First-principles data

compound, symmetry, theory, average volume per atom [Å3/atom]
Hf6In5, P63/mmc, SevenNet-0 (machine-learned potential), 22.8
W4TaMo3, Pm, DFT (PBEsol), 16.0